{"formula": "scheelite-type MoSrO4", "case": "substitutional scandium on the molybdenum site (ScMo), on 1 of 4 sublattice sites", "xc": "PBEsol+SOC", "net μ_spin per cell [μ_B]": 3, "maximum local spin moment [μ_B]": 0.523, "largest orbital moment magnitude on any atom [μ_B]": 0.004}
{"formula": "SrMgIrGe2", "sg": "I-4m2", "case": "Sb substituting for Ge, 1 in 10", "xc": "r2SCAN", "substitutional energy [eV]": -0.20}
{"formula": "ZnHgMg2S4(11-20)", "sg": "No. 156", "case": "film thickness 6.0 Å", "xc": "HSEsol", "ionisation energy [eV]": 6.59}
{"formula": "Sb5Se5S2(100)", "sg": "No. 12", "case": "film thickness 19.7 Å", "xc": "BEEF-vdW", "remark": "doubtful: it includes the strain energy of another functional's geometry", "surface energy γ [J m⁻²]": 0.29}
{"formula": "Fe2LaSi", "case": "thin film exposing the (11-20) face, ~8 Å thick, indexed on the ordered crystal's axes, outermost Fe replaced by Ni", "xc": "HSE12s", "remark": "doubtful", "work function [eV]": 3.43}
{"formula": "TiRh", "case": "(001) film, about 8 Å thick, with Ni for the outermost Rh", "xc": "PBEsol", "DOS within ~0.2 eV of EF [states/eV per atom]": 0.990}
{"formula": "PdRh2Ti", "sg": "No. 123", "xc": "GAM", "DOS within ~0.4 eV of EF [states/eV per atom]": 0.964}
{"formula": "Ga4InP3As2", "sg": "No. 119", "case": "neutral phosphorus vacancy (VP) (site 2 of 2), supercell size: 30 atoms, reference: pure elements", "xc": "HSE06", "remark": "doubtful: it includes the strain energy of another functional's geometry", "defect formation enthalpy ΔHf [eV]": 4.03}